DFT results

crystal	case	method	remark	result
an O vacancy with added 2 F near the interface of SiO2 on GaN(1-100)	0.7 Å into the amorphous SiO2 from interface 1	r²SCAN	one site in one model; the same calculation in HSE06 missed its lab check	+1/0 trap level above the GaN valence band edge 0.52 eV
Fe substituting for Ga near the interface of Al₂O₃ on GaN(0001)	distance from interface 1 3.4 Å, within GaN, (0001) Ga-face in contact with Al₂O₃	TASK	one site in one model	0/-1 trap level above the GaN valence band edge 2.98 eV
a Ga vacancy near the interface of pseudomorphic Al0.25Ga0.75N on GaN(0001)	1.0 Å into the Al0.25Ga0.75N from interface 2, the N face, (000-1), of GaN against Al0.25Ga0.75N, at a site bonded to 4 N	r²SCAN	one site in one model; the same calculation in HSE06 missed its lab check	0/-1 trap level above the GaN valence band edge 0.91 eV; -1/-2 trap level above the GaN valence band edge 1.28 eV; -2/-3 trap level above the GaN valence band edge 1.66 eV